First-principles data

With LAK on r2SCAN geometries, we obtain for an In atom (bonded to 5 O; 3.47 Å from the defect) at an O vacancy holding one H (charge +1; as H on metal; the missing O was bonded to 2 In and 2 Ga; nearest metals Ga at 1.9 Å, In at 2.2 Å, Ga at 2.6 Å, In at 2.8 Å and In at 3.5 Å) in amorphous InGaZnO4 (cooled at 270 K/ps) (remark: such values missed their lab check, which had only other elements; a learned potential made the glass) a C_Q(¹¹⁵In) of -221 MHz. With LAK on r2SCAN geometries, we obtain for an In atom (bonded to 6 O; 3.80 Å from the defect) at an O vacancy (charge +2; the missing O was bonded to 3 In and 1 Zn; nearest metals Zn at 2.1 Å, In at 2.2 Å, In at 2.5 Å, In at 2.7 Å and Zn at 3.4 Å) in amorphous In-Zn oxide (In:Zn = 1:1) (remark: such values missed their lab check, which had only other elements; a learned potential made the glass) a C_Q(¹¹⁵In) of 187 MHz. Calculations on an In atom (bonded to 5 O; 3.91 Å from the defect) at interstitial H (charge -1; as H on metal; nearest metals In at 1.8 Å, Ga at 2.3 Å, Ga at 2.7 Å, Zn at 2.8 Å and Zn at 3.0 Å) in non-crystalline In–Ga–Zn oxide with [In]:[Ga]:[Zn] = 4:2:3 with HSE06 on r2SCAN geometries (remark: such values missed their lab check, which had only other elements; a learned potential made the glass; usually not the lowest form at this charge) yield a C_Q(¹¹⁵In) of -136 MHz. With r²SCAN, we obtain for an In atom (bonded to 5 O; 3.81 Å from the defect) at interstitial H (charge -1; as H on metal; nearest metals In at 1.9 Å, In at 2.0 Å, Ga at 3.2 Å, Ga at 3.3 Å and In at 3.3 Å) in non-crystalline In–Ga–Zn oxide with [In]:[Ga]:[Zn] = 2:1:1 (remark: such values missed their lab check, which had only other elements; a learned potential made the glass; usually not the lowest form at this charge) a C_Q(¹¹⁵In) of 205 MHz and an electric-field-gradient (EFG) asymmetry η of 0.37. Calculations on an In atom (neighbours O at 2.11, 2.14, 2.15, 2.19 and 2.23 Å; nearest metal Zn at 3.05 Å; 1.65 Å from the defect) at an O vacancy (charge +2; the missing O was bonded to 2 In and 2 Zn; nearest metals In at 1.6 Å, Zn at 2.8 Å, In at 2.8 Å, Zn at 3.2 Å and Zn at 3.2 Å) in amorphous In-Zn-O with In:Zn = 1:3 with LAK on r2SCAN geometries (remark: such values missed their lab check, which had only other elements; a learned potential made the glass; includes a lasting rearrangement of the glass) yield a C_Q(¹¹⁵In) of 236 MHz and an electric-field-gradient (EFG) asymmetry η of 0.59. Calculations on an In atom (bonded to 5 O at 2.10 to 2.15 Å) in non-crystalline In–Ga–Zn oxide with [In]:[Ga]:[Zn] = 2:2:1 (pristine, quenched model 4) with HSE06 on r2SCAN geometries (remark: such values missed their lab check, which had only other elements; a learned potential made the glass) yield a C_Q(¹¹⁵In) of 245 MHz. Calculations on an In atom (bonded to 5 O at 2.09 to 2.19 Å) in amorphous In2O3 (defect-free, quenched sample 3) with r2SCAN with semicore states (remark: such values missed their lab check, which had only other elements; a learned potential made the glass) yield a C_Q(¹¹⁵In) of 152 MHz. With LAK on r2SCAN geometries, we obtain for an In atom (bonded to 6 O; 3.90 Å from the defect) at an O vacancy (charge +2; the missing O was bonded to 4 In and 1 Zn; nearest metals Zn at 2.2 Å, In at 2.5 Å, In at 2.6 Å, In at 2.7 Å and In at 2.8 Å) in amorphous In-Zn oxide (In:Zn = 5:1) (remark: such values missed their lab check, which had only other elements; a learned potential made the glass) a C_Q(¹¹⁵In) of 192 MHz.